Within r2SCAN+rVV10, NaTlInCl6 (space group P-31c) is found to have a total magnetic moment per atom of 0.0 μB/atom.

Within r2SCAN meta-GGA, CaCu2F9Tl3 (space group P-3m1) is found to have a total magnetic moment per atom of 0.1 μB/atom.

Cl4EuZn (space group I41/a) was studied in r2SCAN+rVV10, where its total magnetic moment per atom equals 1.2 μB/atom.

AgCo2F8Mg (space group Amm2) was studied in r2SCAN+U, where its total magnetic moment per atom equals 0.0 μB/atom.

AuZnZr2 (space group I4/mmm) was studied in r2SCAN meta-GGA, where its total magnetic moment per atom equals 0.0 μB/atom.

Within r2SCAN+rVV10, C20H26MnN4O12S2 (space group P-1) is found to have a total magnetic moment per atom of 0.1 μB/atom.

Within r2SCAN meta-GGA, Ca6Cu2Zn (space group Immm) is found to have a total magnetic moment per atom of 0.1 μB/atom.

Within r2SCAN+U, CoPdO4 (space group Imm2) is found to have a total magnetic moment per atom of 0.5 μB/atom.

LiS2U (space group R-3m) was studied in r2SCAN meta-GGA, where its total magnetic moment per atom equals 0.0 μB/atom.

F6KRbRu (space group P312) was studied in r2SCAN meta-GGA, where its total magnetic moment per atom equals 0.2 μB/atom.

Within r2SCAN+rVV10, MoSe10Ta4 (space group Cm) is found to have a total magnetic moment per atom of 0.1 μB/atom.

Within r2SCAN meta-GGA, Ca4Ir6O19 (space group I23) is found to have a total magnetic moment per atom of 0.0 μB/atom.

Within r2SCAN meta-GGA, AuLa2MnN (space group P4/mmm) is found to have a total magnetic moment per atom of 0.0 μB/atom.

Mn2VAl (space group P4/mmm) was studied in r2SCAN meta-GGA, where its total magnetic moment per atom equals 1.1 μB/atom. Experiment gives Mn2VAl (L2_1 Heusler, Fm-3m) a saturation moment per atom of 0.5 μB.

La3Ti4O12 (space group Amm2) was studied in r2SCAN+U, where its total magnetic moment per atom equals 0.1 μB/atom.

Within r2SCAN meta-GGA, CaF6Hg (space group R-3) is found to have a total magnetic moment per atom of 0.2 μB/atom.